Relaxed structures from a DFT study of atomic F adsorbed on Si-terminated tetragonal MoSi2(112) precovered with 16.9 F per nm²

They can include metastable forms and reference structures, such as a clean host or a free molecule. Learned potentials proposed many of the starting structures, and made any amorphous part.

A slab (F22Mo24Si60), relaxed in rev-vdW-DF2 with the first 48 atoms held:
106
Lattice="12.8556 0 0 -3.222 9.6417 0 0 0 25" pbc="T T F"
Si 3.178 3.18 6
Si 9.606 3.18 6
Si -0.039 6.394 6
Si 6.389 6.394 6
Si 3.172 9.608 6
Si 9.6 9.608 6
Si 5.609 2.397 6.673
Si 12.036 2.397 6.673
Si 2.392 5.611 6.673
Si 8.82 5.611 6.673
Si -0.825 8.825 6.673
Si 5.603 8.825 6.673
Mo 1.581 1.583 7.321
Mo 8.009 1.583 7.321
Mo 4.793 4.797 7.321
Mo 11.22 4.797 7.321
Mo 1.576 8.011 7.321
Mo 8.004 8.011 7.321
Si 3.982 0.769 7.968
Si 10.41 0.769 7.968
Si 0.765 3.983 7.968
Si 7.193 3.983 7.968
Si 3.977 7.197 7.968
Si 10.404 7.197 7.968
Si 3.196 3.199 8.641
Si 9.624 3.199 8.641
Si -0.02 6.413 8.641
Si 6.407 6.413 8.641
Si 3.191 9.627 8.641
Si 9.619 9.627 8.641
Mo 5.597 2.385 9.289
Mo 12.024 2.385 9.289
Mo 2.38 5.599 9.289
Mo 8.808 5.599 9.289
Mo -0.836 8.813 9.289
Mo 5.591 8.813 9.289
Si 1.57 1.571 9.937
Si 7.997 1.571 9.937
Si 4.781 4.785 9.937
Si 11.209 4.785 9.937
Si 1.564 7.999 9.937
Si 7.992 7.999 9.937
Si 4 0.787 10.609
Si 10.428 0.787 10.609
Si 0.784 4.001 10.609
Si 7.212 4.001 10.609
Si 3.995 7.215 10.609
Si 10.423 7.215 10.609
Mo 3.162 3.177 11.231
Mo 9.603 3.176 11.217
Mo -0.034 6.395 11.223
Mo 3.171 9.604 11.22
Mo 9.594 9.608 11.21
Mo 6.401 6.405 11.303
Si -0.818 8.763 11.895
Si 5.561 2.328 12.015
Si 11.968 2.406 11.996
Si 8.817 5.561 12.004
Si 5.556 8.813 12.006
Si 2.336 5.566 12.056
Si 8.027 1.586 12.444
Si 4.752 4.756 12.432
Si 1.589 8.022 12.421
Si -1.605 4.818 12.461
Si 8.038 8.055 12.536
Si 1.55 1.591 12.554
Mo -2.394 7.24 13.132
Mo 3.961 0.761 13.206
Mo 7.256 3.989 13.191
Mo 3.96 7.253 13.192
Mo 10.461 0.816 13.28
Mo 0.764 3.993 13.253
Si 9.597 9.606 13.706
Si 5.98 5.912 14.013
Si -0.603 5.979 14.332
Si 9.075 2.553 14.375
Si 2.442 8.994 14.405
Si 2.673 2.611 14.489
Si -1.006 9.101 14.492
F 6.728 0.757 15.018
Si 5.244 1.784 15.029
F -0.227 2.986 15.046
F 6.177 3.153 14.991
Si 8.573 5.085 15.009
F 3.202 6.224 15.041
F 9.441 6.499 15.001
F 4.983 8.341 15.012
F 3.738 3.76 15.119
F 10.007 4.098 15.067
Si 1.835 5.291 15.07
F 0.848 6.813 15.105
Si 6.472 9.088 15.222
Si 11.631 1.694 15.411
F 7.345 7.727 15.433
F 5.671 5.823 15.597
F -1.058 5.579 15.834
F 2.071 2.091 15.896
F 8.48 2.3 15.856
F 2.312 8.539 15.946
F -0.994 8.843 16.074
F 12.564 0.628 16.206
F 8.142 5.04 16.529
F 4.932 1.716 16.581
F 1.73 4.943 16.61
F 10.915 2.347 16.675
F 6.298 9.584 16.723

A slab (F22Mo24Si60), relaxed in rev-vdW-DF2 with the first 48 atoms held:
106
Lattice="12.8556 0 0 -3.222 9.6417 0 0 0 25" pbc="T T F"
Si 3.178 3.18 6
Si 9.606 3.18 6
Si -0.039 6.394 6
Si 6.389 6.394 6
Si 3.172 9.608 6
Si 9.6 9.608 6
Si 5.609 2.397 6.673
Si 12.036 2.397 6.673
Si 2.392 5.611 6.673
Si 8.82 5.611 6.673
Si -0.825 8.825 6.673
Si 5.603 8.825 6.673
Mo 1.581 1.583 7.321
Mo 8.009 1.583 7.321
Mo 4.793 4.797 7.321
Mo 11.22 4.797 7.321
Mo 1.576 8.011 7.321
Mo 8.004 8.011 7.321
Si 3.982 0.769 7.968
Si 10.41 0.769 7.968
Si 0.765 3.983 7.968
Si 7.193 3.983 7.968
Si 3.977 7.197 7.968
Si 10.404 7.197 7.968
Si 3.196 3.199 8.641
Si 9.624 3.199 8.641
Si -0.02 6.413 8.641
Si 6.407 6.413 8.641
Si 3.191 9.627 8.641
Si 9.619 9.627 8.641
Mo 5.597 2.385 9.289
Mo 12.024 2.385 9.289
Mo 2.38 5.599 9.289
Mo 8.808 5.599 9.289
Mo -0.836 8.813 9.289
Mo 5.591 8.813 9.289
Si 1.57 1.571 9.937
Si 7.997 1.571 9.937
Si 4.781 4.785 9.937
Si 11.209 4.785 9.937
Si 1.564 7.999 9.937
Si 7.992 7.999 9.937
Si 4 0.787 10.609
Si 10.428 0.787 10.609
Si 0.784 4.001 10.609
Si 7.212 4.001 10.609
Si 3.995 7.215 10.609
Si 10.423 7.215 10.609
Mo 3.162 3.173 11.233
Mo 9.604 3.177 11.22
Mo -0.03 6.394 11.214
Mo 3.17 9.607 11.214
Mo 9.594 9.607 11.21
Mo 6.399 6.406 11.309
Si -0.814 8.749 11.898
Si 5.56 2.325 12.011
Si 11.957 2.42 12.004
Si 8.826 5.552 12.011
Si 5.55 8.815 12.01
Si 2.334 5.562 12.065
Si 8.023 1.589 12.445
Si 4.749 4.757 12.431
Si 1.601 8.022 12.404
Si 1.522 1.575 12.497
Si -1.577 4.839 12.487
Si 8.042 8.049 12.535
Mo -2.391 7.231 13.135
Mo 3.952 0.759 13.218
Mo 7.251 3.991 13.194
Mo 3.943 7.265 13.2
Mo 10.453 0.819 13.28
Mo 0.788 3.97 13.262
Si 9.582 9.585 13.709
Si 5.977 5.923 14.007
Si 9.062 2.555 14.38
Si -0.476 6.014 14.357
Si 2.566 2.406 14.482
Si 2.369 8.941 14.456
Si -0.996 9.022 14.495
F 0.694 7.07 14.917
Si 5.257 1.755 15.025
F 6.099 3.18 14.985
Si 8.579 5.088 15.01
F 3.136 6.286 15.047
F 9.461 6.493 15.008
F 4.963 8.353 15.011
F 6.706 0.773 15.06
F -0.247 2.991 15.059
F 10.009 4.098 15.075
Si 2.143 4.957 15.11
Si 6.463 9.081 15.21
F 3.549 3.927 15.305
Si 11.612 1.694 15.413
F 7.321 7.702 15.391
F 5.635 5.825 15.586
F -0.993 5.576 15.822
F 8.463 2.306 15.86
F 2.046 2.036 15.963
F 2.288 8.546 16.011
F -1.035 8.858 16.086
F 12.551 0.624 16.198
F 8.13 5.051 16.525
F 4.869 1.742 16.563
F 1.673 4.994 16.621
F 10.896 2.333 16.683
F 6.315 9.558 16.72

A slab (F22Mo24Si60), relaxed in rev-vdW-DF2 with the first 48 atoms held:
106
Lattice="12.8556 0 0 -3.222 9.6417 0 0 0 25" pbc="T T F"
Si 3.178 3.18 6
Si 9.606 3.18 6
Si -0.039 6.394 6
Si 6.389 6.394 6
Si 3.172 9.608 6
Si 9.6 9.608 6
Si 5.609 2.397 6.673
Si 12.036 2.397 6.673
Si 2.392 5.611 6.673
Si 8.82 5.611 6.673
Si -0.825 8.825 6.673
Si 5.603 8.825 6.673
Mo 1.581 1.583 7.321
Mo 8.009 1.583 7.321
Mo 4.793 4.797 7.321
Mo 11.22 4.797 7.321
Mo 1.576 8.011 7.321
Mo 8.004 8.011 7.321
Si 3.982 0.769 7.968
Si 10.41 0.769 7.968
Si 0.765 3.983 7.968
Si 7.193 3.983 7.968
Si 3.977 7.197 7.968
Si 10.404 7.197 7.968
Si 3.196 3.199 8.641
Si 9.624 3.199 8.641
Si -0.02 6.413 8.641
Si 6.407 6.413 8.641
Si 3.191 9.627 8.641
Si 9.619 9.627 8.641
Mo 5.597 2.385 9.289
Mo 12.024 2.385 9.289
Mo 2.38 5.599 9.289
Mo 8.808 5.599 9.289
Mo -0.836 8.813 9.289
Mo 5.591 8.813 9.289
Si 1.57 1.571 9.937
Si 7.997 1.571 9.937
Si 4.781 4.785 9.937
Si 11.209 4.785 9.937
Si 1.564 7.999 9.937
Si 7.992 7.999 9.937
Si 4 0.787 10.609
Si 10.428 0.787 10.609
Si 0.784 4.001 10.609
Si 7.212 4.001 10.609
Si 3.995 7.215 10.609
Si 10.423 7.215 10.609
Mo 3.169 3.167 11.233
Mo 9.607 3.183 11.212
Mo -0.029 6.388 11.227
Mo 3.163 9.624 11.193
Mo 9.598 9.601 11.228
Mo 6.414 6.41 11.283
Si -0.754 8.727 11.926
Si 5.552 2.347 12.041
Si 11.944 2.383 12.002
Si 2.334 5.54 12.043
Si 8.838 5.57 11.974
Si 5.51 8.836 12.073
Si 1.559 1.561 12.432
Si 1.653 8.049 12.446
Si 8.005 1.627 12.45
Si 4.829 4.81 12.471
Si 11.249 4.799 12.458
Si 8.025 8.019 12.58
Mo -2.378 7.217 13.116
Mo 3.971 7.158 13.129
Mo 7.25 4.06 13.178
Mo 3.926 0.809 13.267
Mo 10.441 0.839 13.277
Mo 0.772 3.965 13.267
Si 9.531 9.591 13.726
Si 6.304 6.39 13.839
Si -0.545 6.002 14.276
Si 9.049 2.607 14.382
Si 2.344 2.338 14.505
Si -1.141 9.074 14.467
F 7.018 0.696 14.777
Si 3.297 8.799 14.923
F 6.296 3.247 15.018
Si 8.557 5.119 14.961
F 3.334 5.992 15.012
F 9.473 6.502 14.994
F 1.656 9.262 14.957
Si 4.905 2.354 15.104
F -0.331 3.038 15.121
Si 1.849 5.267 15.076
F 9.983 4.13 15.157
F 1.046 6.818 15.155
F 6.273 9.287 15.296
Si 11.601 1.699 15.481
F 4.012 3.68 15.512
Si 6.704 7.751 15.707
F -0.976 5.645 15.799
F 8.497 2.291 15.863
F -0.956 8.811 16.038
F 1.988 2.078 16.052
F 12.609 0.697 16.249
F 8.08 8.022 16.45
F 5.088 1.654 16.518
F 8.001 5.132 16.456
F 3.424 8.473 16.479
F 1.756 4.868 16.607
F 10.824 2.225 16.768
F 5.721 7.234 16.832

A slab (F21Mo24Si60), relaxed in rev-vdW-DF2 with the first 48 atoms held:
105
Lattice="12.8556 0 0 -3.222 9.6417 0 0 0 25" pbc="T T F"
Si 3.178 3.18 6
Si 9.606 3.18 6
Si -0.039 6.394 6
Si 6.389 6.394 6
Si 3.172 9.608 6
Si 9.6 9.608 6
Si 5.609 2.397 6.673
Si 12.036 2.397 6.673
Si 2.392 5.611 6.673
Si 8.82 5.611 6.673
Si -0.825 8.825 6.673
Si 5.603 8.825 6.673
Mo 1.581 1.583 7.321
Mo 8.009 1.583 7.321
Mo 4.793 4.797 7.321
Mo 11.22 4.797 7.321
Mo 1.576 8.011 7.321
Mo 8.004 8.011 7.321
Si 3.982 0.769 7.968
Si 10.41 0.769 7.968
Si 0.765 3.983 7.968
Si 7.193 3.983 7.968
Si 3.977 7.197 7.968
Si 10.404 7.197 7.968
Si 3.196 3.199 8.641
Si 9.624 3.199 8.641
Si -0.02 6.413 8.641
Si 6.407 6.413 8.641
Si 3.191 9.627 8.641
Si 9.619 9.627 8.641
Mo 5.597 2.385 9.289
Mo 12.024 2.385 9.289
Mo 2.38 5.599 9.289
Mo 8.808 5.599 9.289
Mo -0.836 8.813 9.289
Mo 5.591 8.813 9.289
Si 1.57 1.571 9.937
Si 7.997 1.571 9.937
Si 4.781 4.785 9.937
Si 11.209 4.785 9.937
Si 1.564 7.999 9.937
Si 7.992 7.999 9.937
Si 4 0.787 10.609
Si 10.428 0.787 10.609
Si 0.784 4.001 10.609
Si 7.212 4.001 10.609
Si 3.995 7.215 10.609
Si 10.423 7.215 10.609
Mo 3.164 3.172 11.232
Mo 9.593 3.184 11.215
Mo -0.037 6.393 11.222
Mo 6.396 6.408 11.234
Mo 3.178 9.605 11.22
Mo 9.602 9.605 11.2
Si -0.802 8.755 11.898
Si 5.544 2.356 12.035
Si 11.954 2.4 11.986
Si 8.792 5.571 12.016
Si 5.561 8.806 11.966
Si 2.337 5.539 12.067
Si 7.996 1.625 12.437
Si 1.552 1.577 12.546
Si -1.611 4.82 12.463
Si 4.818 4.832 12.465
Si 1.615 8.022 12.452
Si 8.05 8.046 12.494
Mo -2.388 7.24 13.14
Mo 3.982 0.741 13.211
Mo 10.41 0.783 13.218
Mo 7.217 4.046 13.225
Mo 4.033 7.256 13.193
Mo 0.743 3.972 13.262
Si 9.565 9.581 13.7
Si 5.969 6.015 14.302
Si 9.062 2.517 14.388
Si -0.608 5.96 14.356
Si 2.642 8.99 14.418
Si 2.641 2.569 14.493
Si -0.975 9.062 14.49
Si 5.804 8.734 14.585
F 6.125 3.156 14.995
Si 8.582 5.056 15.035
F 3.179 6.219 15.026
F 9.415 6.498 15.003
F 7.02 7.385 15.012
F 6.73 0.822 15.13
Si 5.22 1.766 15.063
F -0.339 2.851 15.066
F 3.673 3.751 15.113
F 10.014 4.071 15.09
Si 1.833 5.262 15.075
F 0.835 6.799 15.091
Si 11.546 1.525 15.419
F 5.519 5.605 15.796
F 2.028 2.05 15.895
F 8.473 2.301 15.872
F -1.073 5.572 15.857
F 2.336 8.527 15.936
F -0.991 8.819 16.073
F 5.454 8.98 16.133
F 12.519 0.454 16.167
F 4.866 1.732 16.607
F 1.725 4.941 16.62
F 8.166 5.046 16.562
F 10.819 2.088 16.719
